DFT results

Cu7AuIn (Imm2) / LAK (remark: doubtful: it includes the strain energy of another functional's geometry) / E_form: 0.03 eV/atom